We ran r2SCAN meta-GGA on Ca₃Mg₆SnGeSi₃(0001) surface (No. 173) (remark: may be polar) and found that its E_surf is 1.0 J/m2.
When Ba₃SnTe₄ (No. 25) (temperature: 600, bands: hse06, doping: 21) is calculated with r2SCAN's bands fitted to HSE06's (with spin-orbit coupling), the HSE06+SOC band gap of the bands used (negative for band overlap) is 2.11 eV.
When CdZnSn2Sb4 (I-4) is calculated with r2SCAN+rVV10, the calculated bandgap energy is 0.1 eV.
When Sc2PdSi3 (Pmmn) is calculated with r2SCAN meta-GGA, the K0 is 121 GPa.
We ran r2SCAN+rVV10 on CaIn₂Se₂ (No. 166) and found that its density is 5.21 g/cm3, its energy relative to competing phases is 72 meV per atom and its E_coh is 3.71 eV atom⁻¹.
We ran r2SCAN, for the best-conducting or the mean polarisation on Y2GaSiI2 (P3m1) (remark: above a zero of ε1 at 0.87 eV that is too damped to count) and found that its energy of the first plasmon for the polarisation of highest conductivity or averaged over polarisations is 15.68 eV.
We ran r2SCAN meta-GGA on InSbO4 (P21/c) and found that its mean atomic volume is 12 Å³/atom.
When MoNCl (R3m) is calculated with HSE06+D3, the calculated bandgap energy is 0.0 eV.
When CaLa2CeN4 (C2/m) (temperature: 600, bands: hse06, carriers: electrons, doping: 19) is calculated with strained cells' stresses (r2SCAN), the longitudinal elastic stiffness given to AMSET is 207 GPa.
When LiSrO (No. 129) is calculated with r2SCAN meta-GGA, the minimum plasma frequency over all directions is 0.43 eV, the largest principal plasma frequency is 3.62 eV, the plasma frequency along the a axis is 3.62 eV, the intraband plasma frequency for b-axis polarisation is 3.62 eV, the c-axis plasma frequency is 0.43 eV and the root mean square Fermi velocity is 5.84 10⁵ m/s.
When MgTi₁₀WO₂₄ (No. 71) is calculated with HSE06 hybrid DFT, the mean atomic volume is 10 Å³/atom.
When La₆BiSe₇(022̄1) surface (No. 146) is calculated with r2SCAN meta-GGA, the E_surf is 0.6 J/m2.
When Rb₂GeBr₆ (No. 225) is calculated with r2SCAN+rVV10, the K0 is 18 GPa.
We ran GGA-PBEsol on TiCrTc₂ (No. 225) and found that its density is 9.10 g/cm3, its energy relative to competing phases is 25 meV per atom and its electronic DOS g(EF) is 0.49 per eV per atom.
When MgCd₂ZnSb₄ (No. 7) is calculated with HSE06 hybrid DFT, the E_form is -0.2 eV atom⁻¹.
We ran strained cells' stresses (r2SCAN) on AgCu₂Sc₃Se₆ (No. 157) (temperature: 900, bands: hse06, carriers: electrons, doping: 19) and found that its longitudinal elastic stiffness given to AMSET is 104 GPa.